DFT results

PBEsol ΔSCF on r²SCAN+rVV10 geometries predicts that a C atom (bonded to H, 2 C and Zr; one of 5 alike) of intact adsorbed ZrCp(NMe2)3 on p(2×1)-O/Mo(110) (0.5 ML, threefold hollow) (θ = 0.89 nm⁻²) (remark: not checked against measurements; at best metastable, as a reacted form is lower; a charge-transfer final state, so the main line may lie higher) has a core-level C 1s binding-energy shift (relative to C bonded to H, 2 C and Zr in gaseous ZrCp(NMe2)3, after adding the adsorbate-free surface's work function) of 0.18 eV.